Simulation summary

According to RPBE, a (10-12)-oriented hexagonal RhB surface has a RPBE molecular adsorption energy of H2O of -0.24 eV.

At the RPBE level, a (114)-oriented Pt4Cu3Ge surface (I4/mmm) shows a RPBE molecular adsorption energy of H2O of -0.13 eV.